First-principles data

1. MoNi2Si3 (space group Pmc21), Fe substituting for Mo, 1 in 4: HSE06 density of states within about 0.4 eV of the Fermi energy 0.176 states/eV per atom, spin polarisation near the Fermi level 9.93 %, cell spin magnetic moment 2.466 μB, maximum local spin moment 2.573 μB
2. hexagonal Mg<sub>3</sub>RhPd<sub>2</sub>Ga<sub>3</sub> intermetallic (space group P-62m), neutral Mg vacancy, 27-atom supercell: MS0 (remark: doubtful: the cells may differ in a second way, such as a distortion that only some of them made, so their differences needn't come from the stated change) density of states within about 0.4 eV of the Fermi energy 0.367 states/eV per atom
3. AlN (space group F-43m), Zr substituting for Al, 1 in 27: TASK (remark: doubtful) cell spin magnetic moment 0.322 μB, maximum local spin moment 0.057 μB
4. Ga5AlP2As4 (space group Pmm2), neutral P vacancy (site 1 of 2), 24-atom cell, from the pure elements: PET-OMAD-S+D3(BJ) (machine-learned potential) formation energy 2.75 eV
5. triclinic ordered MoS<sub>1.5</sub>Te<sub>0.25</sub>Se<sub>0.25</sub> (space group P1): optB88-vdW (remark: doubtful: it includes the strain energy of another functional's geometry) formation energy per atom -0.91 eV/atom
6. monoclinic ordered CaLi<sub>4</sub>As<sub>1.5</sub>P<sub>0.5</sub> (space group Pm): LDA (remark: doubtful: it includes the strain energy of another functional's geometry) excess enthalpy over a mechanical mixture of R-3m CaLi<sub>4</sub>P<sub>2</sub> and R-3m CaLi<sub>4</sub>As<sub>2</sub> 1.514 meV/atom
7. rhombohedral cesium rubidium gold chloride CsRbAuCl (space group R3m): r2SCAN lattice constant a 4.881 angstrom, cell parameter along the c axis 24.51 angstrom
8. L12 NbRu3 (space group Pm-3m), Au substituting for Ru, 1 in 24: r2SCAN lattice constant a 3.879 angstrom, average distance from the dopant site to its 12 nearest neighbors 2.786 angstrom, relative change in volume per atom 0.584 %
9. orthorhombic ordered Hg<sub>0.2</sub>Zn<sub>0.8</sub>S<sub>0.6</sub>Se<sub>0.4</sub> (space group Imm2): PBEsol hole effective mass (harmonic mean over directions) 0.247 m_0, arithmetic mean of the Voigt and Reuss shear moduli 27.40 GPa, aggregate Young's modulus Y (VRH) 72.63 GPa, Hill-averaged Poisson ratio 0.325, polycrystalline P-wave velocity 4.381 km s⁻¹
10. tetragonal RuIr<sub>2</sub>NiAl<sub>4</sub> intermetallic (space group P4mm), Ag at the Ir position (14-fold site), substituted fraction x = 1/8: PBEsol density of states within about 0.4 eV of the Fermi energy 0.320 states/eV per atom
11. V2W (space group P-3m1), (10-10) surface, 3.7 Å film: LDA (remark: doubtful: it includes the strain energy of another functional's geometry) E<sub>surf</sub> 3.15 J/m²
12. InGa2Al3Sb6 (space group Cm), Ge substituting for Ga (site 2 of 2), 1 in 6: BLYP calculated energy separation between the highest filled and lowest empty states 0.000 eV
13. Y6BiSb2O6 (space group Fmmm): PBEsol (remark: doubtful: it relaxed to a cell whose proportions differ from the given one's by over 8%) formation energy per atom -2.81 eV/atom
14. tetragonal scandium bismuth telluride Sc<sub>3</sub>BiTe<sub>2</sub> (space group I4/mmm), (110) facet, thickness t = 11.7 Å: TM E<sub>vac</sub> − E<sub>F</sub> 3.57 eV
15. Pt2Ni12Si7 (space group P-6), neutral Pt vacancy (site 2 of 2), 42-atom cell: r2SCAN avg. 1NN radial relaxation around the defect (+ outward, − inward) -0.015 angstrom, maximum host-atom displacement Δr<sub>max</sub> 0.040 angstrom
16. tetragonal NbW<sub>6</sub>Mo intermetallic (space group P4/mmm), neutral Mo vacancy, 32-atom supercell: PBEsol density of states within about 0.4 eV of the Fermi energy 0.514 states/eV per atom
17. hexagonal ScPt<sub>3</sub>Al<sub>2</sub> intermetallic (space group P6<sub>3</sub>/mmc), neutral Sc vacancy, 48-atom supercell, referenced to the pure elements: HSE06 (remark: doubtful: it includes the strain energy of another functional's geometry) formation energy 4.77 eV
18. Ti2IrRh (space group Cmcm), (001) surface, 4.3 Å film: HSE06 calculated band gap 0.00 eV
19. Mg2CdHgSe4 (space group P3m1), (11-20) surface, 4.3 Å film: HSE06 calculated band gap 3.10 eV
20. tetragonal Ti<sub>5</sub>NiGa<sub>4</sub> intermetallic (space group P4/mmm), (101) facet, thickness t = 11.0 Å: PBEsol E<sub>surf</sub> 2.21 J/m²
21. Pb2CdSeTe2 (space group Imm2), (010) surface, 12.4 Å film: PET-OMat-S (machine-learned potential) E<sub>surf</sub> 0.07 J/m²
22. Ca4Cu3AgTe4F4 (space group I-42m): r2SCAN (remark: doubtful) hole effective mass (harmonic mean over directions) 0.548 m_0
23. dilithium oxide, (311)-oriented slab, roughly 14 Å in thickness, outermost Li sites occupied by Na: PBEsol EA 1.30 eV
24. tetragonal beryllium copper tin telluride BeCu<sub>2</sub>SnTe<sub>4</sub> (space group I-4), Ni at the Cu position (site 1 of 2), substituted fraction x = 1/8: PBEsol (remark: doubtful) cell spin magnetic moment 0.185 μB, maximum local spin moment 0.112 μB
25. Co2Ag5Al (space group P4mm): MACE-MPA-0 (machine-learned potential) formation energy per atom 0.11 eV/atom
26. NiAs-type CoSb (space group P63/mmc), Bi substituting for Sb, 1 in 16: PBEsol density of states within about 0.4 eV of the Fermi energy 0.723 states/eV per atom
27. orthorhombic NiCu intermetallic (space group Pnma), (100) facet, thickness t = 10.5 Å: vdW-DF2 (remark: doubtful) net spin moment 0.11 μB/atom
28. trigonal lithium radium iron fluoride LiRaFeF<sub>6</sub> (space group P312), (11-20) facet, thickness t = 5.3 Å: EV93 net spin moment 0.56 μB/atom
29. trigonal GaB<sub>2</sub>P<sub>2</sub>Sb (space group P3m1): HSEsol calculated minimum direct band gap 1.178 eV, hole effective mass (harmonic mean over directions) 0.237 m_0
30. Sn5Te6 (space group C2/m), (110) surface, 18.6 Å film: LDA calculated band gap 0.00 eV
31. cubic Pt<sub>7</sub>Pd intermetallic (space group Fm-3m), Ag at the Pt position (next to 12 Pt), substituted fraction x = 1/28: r²SCAN+SOC energy of substitution 0.24 eV
32. monoclinic Pb<sub>4</sub>Mg<sub>3</sub>S<sub>3</sub>Se<sub>4</sub> (space group Cm), Sb at the Se position (site 4 of 4), substituted fraction x = 1/12: AM05 (remark: doubtful) cell spin magnetic moment 0.000 μB, maximum local spin moment 0.000 μB